According to HSE06 hybrid DFT, gahnite (zinc aluminate) has an electron complexity factor (HSE06) of 1, a HSE06 electron effective mass along the lightest direction of 0.38 m0, a largest principal electron effective mass (HSE06) of 0.38 m0, an assured electron complexity factor (HSE06) of 1, an assured conduction-band density of states effective mass at the HSE06 level of 0.37 m0 and a smallest vertical energy difference, up to 5 eV, between the electron band and the next band near the conduction band edge in HSE06 of 3.40 eV.
At the HSE06 hybrid DFT level, tetragonal Zr2Sr3O7 (I4/mmm) shows an electron complexity factor (HSE06) of 2.6, a HSE06 electron effective mass along the lightest direction of 0.36 m0, a largest principal electron effective mass (HSE06) of 37.39 m0, a minimum vertical separation between the two lowest conduction bands near the CBM (HSE06) of 0.17 eV, an assured electron complexity factor (HSE06) of 2.6 and an assured conduction-band density of states effective mass at the HSE06 level of 1.02 m0.
According to HSE06 hybrid DFT, monoclinic calcium metaniobate (CaNb2O6) (P21/c) has an electron complexity factor (HSE06) of 2.5, a HSE06 electron effective mass along the lightest direction of 1.44 m0, a largest principal electron effective mass (HSE06) of 12.54 m0, a minimum vertical separation between the two lowest conduction bands near the CBM (HSE06) of 0.01 eV, an assured electron complexity factor (HSE06) of 2.5 and an assured conduction-band density of states effective mass at the HSE06 level of 3.76 m0.
At the HSE06 hybrid DFT level, tetragonal Zr2Ba3O7 (I4/mmm) shows an electron complexity factor (HSE06) of 2.8, a HSE06 electron effective mass along the lightest direction of 0.36 m0, a minimum vertical separation between the two lowest conduction bands near the CBM (HSE06) of 0.16 eV, an assured electron complexity factor (HSE06) of 2.8, an assured conduction-band density of states effective mass at the HSE06 level of 1.06 m0 and a smallest vertical energy difference, up to 5 eV, between the electron band and the next band near the conduction band edge in HSE06 of 0.16 eV.
According to HSE06 hybrid DFT, orthorhombic lutetium orthoaluminate has an electron complexity factor (HSE06) of 1, a HSE06 electron effective mass along the lightest direction of 0.41 m0, a largest principal electron effective mass (HSE06) of 0.45 m0, a minimum vertical separation between the two lowest conduction bands near the CBM (HSE06) of 0.46 eV, an assured electron complexity factor (HSE06) of 1 and an assured conduction-band density of states effective mass at the HSE06 level of 0.42 m0.
According to HSE06 hybrid DFT, cubic perovskite strontium metasilicate has an electron complexity factor (HSE06) of 1, a HSE06 electron effective mass along the lightest direction of 0.34 m0, a largest principal electron effective mass (HSE06) of 0.34 m0, a minimum vertical separation between the two lowest conduction bands near the CBM (HSE06) of 2.67 eV, an assured electron complexity factor (HSE06) of 1 and an assured conduction-band density of states effective mass at the HSE06 level of 0.34 m0.
At the HSE06 hybrid DFT level, orthorhombic ZnMgO2 (Pmc21) shows an electron complexity factor (HSE06) of 1, a HSE06 electron effective mass along the lightest direction of 0.31 m0, a largest principal electron effective mass (HSE06) of 0.33 m0, an assured electron complexity factor (HSE06) of 1, an assured conduction-band density of states effective mass at the HSE06 level of 0.32 m0 and a smallest vertical energy difference, up to 5 eV, between the electron band and the next band near the conduction band edge in HSE06 of 4.13 eV.
At the HSE06 hybrid DFT level, tetragonal AlCd2AgO4 (I-42m) shows an electron complexity factor (HSE06) of 1, a HSE06 electron effective mass along the lightest direction of 0.29 m0, a largest principal electron effective mass (HSE06) of 0.29 m0, an assured electron complexity factor (HSE06) of 1, an assured conduction-band density of states effective mass at the HSE06 level of 0.28 m0 and a smallest vertical energy difference, up to 5 eV, between the electron band and the next band near the conduction band edge in HSE06 of 4.99 eV.
At the HSE06 hybrid DFT level, rhombohedral AgTlO2 (R-3m) shows an electron complexity factor (HSE06) of 1, a HSE06 electron effective mass along the lightest direction of 0.23 m0, a largest principal electron effective mass (HSE06) of 0.25 m0, an assured electron complexity factor (HSE06) of 1, an assured conduction-band density of states effective mass at the HSE06 level of 0.24 m0 and a smallest vertical energy difference, up to 5 eV, between the electron band and the next band near the conduction band edge in HSE06 of 4.96 eV.
According to HSE06 hybrid DFT, trigonal CdSb2O6 (P-31m) has an electron complexity factor (HSE06) of 1, a HSE06 electron effective mass along the lightest direction of 0.26 m0, a largest principal electron effective mass (HSE06) of 0.32 m0, an assured electron complexity factor (HSE06) of 1, an assured conduction-band density of states effective mass at the HSE06 level of 0.28 m0 and a smallest vertical energy difference, up to 5 eV, between the electron band and the next band near the conduction band edge in HSE06 of 4.37 eV.
At the HSE06 hybrid DFT level, zinc metagermanate ilmenite shows an electron complexity factor (HSE06) of 1, a HSE06 electron effective mass along the lightest direction of 0.27 m0, a largest principal electron effective mass (HSE06) of 0.28 m0, an assured electron complexity factor (HSE06) of 1, an assured conduction-band density of states effective mass at the HSE06 level of 0.27 m0 and a smallest vertical energy difference, up to 5 eV, between the electron band and the next band near the conduction band edge in HSE06 of 3.82 eV.
According to HSE06 hybrid DFT, 6H-carborundum has an electron complexity factor (HSE06) of 7, a HSE06 electron effective mass along the lightest direction of 0.36 m0, a largest principal electron effective mass (HSE06) of 2.12 m0, a minimum vertical separation between the two lowest conduction bands near the CBM (HSE06) of 0.00 eV, an assured electron complexity factor (HSE06) of 7 and an assured conduction-band density of states effective mass at the HSE06 level of 1.81 m0.